compound & symmetry & system & theory & remark & isotropic hyperfine constant a(²⁹Si) [MHz] & A_dip(²⁹Si) (A∥ = A_iso + 2A_dip) [MHz] \\
\hline
4H-SiC & P63mc & interstitial Ru, 4H polytype, charge +1, spin 1/2, about Cs symmetry, nucleus: Si with 4 C at 1.78 to 2.01 Å and 1 Ru at 2.17 Å, 2.17 Å from the atom with the most spin, mean of 2 alike & DFT-HSE06 & the isotropic part lacks core polarization & -0.87 & -6.44 \\